Calculated properties

PBEsol at r²SCAN's lattice gives the (Zn_Ga + H_i) complex in zinc blende gallium antimonide (charge 0, C3v symmetry) a H-Sb bond distance at the defect in the 64-site cell with one k-point of 1.766 Å.